DFT results

r²SCAN + one-dimensional multiphonon theory with HSE06 coupling predicts that substitutional phosphorus on the oxygen site (P_O) in monoclinic ZnGaInO4 (P2/m, #10) (with its cations ordered, on the O site with 3 In + 1 Zn neighbours at a mean 2.12 Å, net spin 1 μB at charge +6 and 0 μB at charge +5) (remark: it has rearranged away from the named sites; one charge is never the lowest (negative U); an unsure charge correction; one charge would lose its carrier to a band; other routes probably dominate; such values missed their lab check badly, and real capture can be far faster) has a direct multiphonon capture cross-section at 300 K (electron capture at charge +6) of 5.7e-20 cm². r²SCAN + T-matrix and Boltzmann transport predicts that substitutional niobium on the magnesium site (Nb_Mg) in B1 MgO (neutral, 3 unpaired electrons, 1e20 defects/cm³, 300 K, relaxation-time approximation) (remark: this method missed its lab check; leaves out scattering by the defect's spin or reorientation) has a phonon frequency (below which 50% of the heat is carried) of 6.1 THz and a phonon mean free path (below which 50% of the heat is carried) of 25 nm.